DFT results

Within HISS, tetragonal La₂Zr₂O₅Te₂ in No. 139 is found to have an electron effective mass m* of 0.74 m_e.

Within DD-r2SCANH, a neutral selenium monovacancy (next to 2 Cd and 2 Zn) in monoclinic CdZn₄Se₂Te₃ in No. 8 (30-atom cell) is found to have a calculated largest Eg near the Fermi energy of 2.134 eV and a calculated energy separation between the highest filled and lowest empty states of 2.134 eV.

Within r²SCAN, a neutral palladium monovacancy (next to 9 Pd and 3 Pt) in monoclinic Pt₂Pd₅ intermetallic in No. 12 (28-atom cell) is found to have an average nearest-neighbor outward relaxation at the defect site of -0.050 angstrom and a largest host-atom relaxation distance of 0.088 angstrom.

Within HISS, the monoclinic K₂HOCl (010) surface in No. 11 (8.3 Å film) is found to have a calculated band gap Eg of 5.66 eV.

Within optPBE-vdW, the (11-20) surface of Co2Cu5 in R-3m (6.2 Å film) is found to have a density of electronic states g(E) within roughly 0.2 eV on either side of the Fermi level of 0.630 states/eV per atom, a degree of spin polarisation around EF of -46.82 % and a maximum spin magnetic moment on a single atom of 1.797 μB.

Within r2SCAN+SOC, the orthorhombic zirconium iridium silicide ZrIr₂Si (001) surface in No. 63 (13.8 Å film) is found to have a density of electronic states g(E) within roughly 0.2 eV on either side of the Fermi level of 0.660 states/eV per atom.

Molybdenum incorporated on the tin sublattice (3-fold site) in monoclinic tin oxide Sn₃O₄ in No. 14 (1 in 12) was studied in PBEsol (remark: doubtful: it includes the strain energy of another functional's geometry), where its ΔE_sub equals 3.37 eV.

Within PBEsol, Ir5Rh4 in Immm is found to have a density of electronic states g(E) within roughly 0.2 eV on either side of the Fermi level of 1.031 states/eV per atom, a Hill-averaged shear modulus GH of 211.8 GPa, a VRH-averaged elastic modulus E of 528.1 GPa, a Poisson's ratio from the Hill-averaged bulk and shear moduli of 0.246, a polycrystalline P-wave velocity of 5.858 km s⁻¹ and a transverse elastic wave velocity in the polycrystal of 3.398 km s⁻¹.

A (110)-oriented surface of tetragonal MgInSnBi intermetallic in No. 99 (7.3 Å film) was studied in LDA (remark: doubtful: it includes the strain energy of another functional's geometry), where its surface energy σ equals 0.52 J m-2.

Within PBEsol, a neutral aluminum monovacancy in orthorhombic In₂Al₂NAs₃ in No. 38 (32-atom cell) is found to have a density of electronic states g(E) within roughly 0.4 eV on either side of the Fermi level of 0.301 states/eV per atom.

monoclinic AgPb₂ClBr₄ in No. 12 was studied in r²SCAN (remark: without LO-TO splitting), where its highest optical phonon frequency at Γ equals 165 cm-1.

Aluminum incorporated on the niobium sublattice in triclinic niobium oxide Nb₂O₅ in No. 2 (1 in 8) was studied in HSE06 (remark: doubtful: it includes the strain energy of another functional's geometry), where its ΔE_sub equals 4.61 eV.

Within HSEsol, the monoclinic CdGePAs (010) surface in No. 9 (4.1 Å film) is found to have a calculated band gap Eg of 1.64 eV.

Within PET-MAD-S 1.6 (machine-learned potential), bromine incorporated on the astatine sublattice in tetragonal Fr₂LiYAt₆ in No. 139 (1 in 18) (remark: doubtful) is found to have a ΔE_sub of -0.96 eV.

Within HSE06, Sb2Ga2O4SeS in I4mm is found to have a hole eff. mass (directional harmonic avg.) of 0.609 m_e.

Within r2SCAN+rVV10, a (100)-oriented surface of tetragonal Ti₄CoCu₃ intermetallic in No. 107 (4.3 Å film) is found to have a workfunction of 4.20 eV.